* an O vacancy with added H near the interface of amorphous HfO2 on amorphous InGaZn4O7, 0.9 Å into the amorphous InGaZn4O7 from interface 2: r2SCAN (remark: one site in one model; shallow levels aren't counted; the passivant doesn't stay bonded at the defect; a nearby site is lower; a lower state of another sort isn't counted; includes a wider rearrangement of the stack) stable charge across the gap of amorphous InGaZn4O7 2 e